Computed values

DFT-PBEsol run on Ge3Si5 (space group I-42m), neutral Si vacancy (next to 4 Si), 64-atom cell, Ge-rich (remark: doubtful) finished: defect formation enthalpy ΔHf = 3.41 eV
DFT-r2SCAN run on monoclinic Pb6S2SeTe3 (space group C2), neutral selenium on the sulfur site (site 1 of 2), 36-site supercell, all Δμ = 0 relative to the elemental phases finished: defect formation enthalpy ΔHf = -0.11 eV
DFT-r2SCAN run on tetragonal ordered Hf0.5Ti1.5CN (space group P4/mmm), neutral vacancy on the nitrogen sublattice (next to 6 Ti), 32-site supercell, all Δμ = 0 relative to the elemental phases finished: defect formation enthalpy ΔHf = 2.72 eV
DFT-r2SCAN run on rhombohedral Y2CS (space group R-3m), neutral vacancy on the yttrium sublattice, 28-site supercell, all Δμ = 0 relative to the elemental phases finished: defect formation enthalpy ΔHf = 7.51 eV
DFT-r2SCAN run on cubic Sr3SbBr3 (space group Pm-3m), neutral antimony on the bromine site, 28-site supercell, all Δμ = 0 relative to the elemental phases finished: defect formation enthalpy ΔHf = 4.43 eV
DFT-PBEsol run on Fe2Pt (space group Pnma), neutral Pt vacancy, 24-atom cell, Fe-rich finished: defect formation enthalpy ΔHf = 2.42 eV
DFT-r2SCAN run on tetragonal Mg6VZnO8 (space group P4/mmm), neutral vacancy on the oxygen sublattice (next to 5 Mg and 1 Zn), 32-site supercell, all Δμ = 0 relative to the elemental phases finished: defect formation enthalpy ΔHf = 6.50 eV
PET-OMat-S (machine-learned potential) run on La2Cu3MnGe4 (space group P-4m2), neutral Mn-on-Ge antisite (site 1 of 3), 30-atom cell, from the pure elements finished: defect formation enthalpy ΔHf = 1.24 eV
DFT-r2SCAN run on orthorhombic Zr2TiGeO8 (space group Cmm2), neutral germanium on the zirconium site (site 1 of 2), 24-site supercell, all Δμ = 0 relative to the elemental phases finished: defect formation enthalpy ΔHf = 6.25 eV
DFT (LDA) run on TiMnTe4 (space group P-3m1), neutral Ti vacancy, 24-atom cell, from the pure elements (remark: doubtful: it includes the strain energy of another functional's geometry) finished: defect formation enthalpy ΔHf = 3.50 eV
DFT-HSE06 run on Pt4Ag5 (space group I4/mmm), neutral Pt-on-Ag antisite (next to 6 Ag and 6 Pt), 27-atom cell, Ag-rich (remark: doubtful: it includes the strain energy of another functional's geometry) finished: defect formation enthalpy ΔHf = 0.15 eV
PET-OMat-S (machine-learned potential) run on PtSeTe (space group P-3m1), neutral Te-on-Pt antisite (next to 3 Se and 3 Te), 36-atom cell, from the pure elements (remark: doubtful: it includes the strain energy of another functional's geometry) finished: defect formation enthalpy ΔHf = 2.06 eV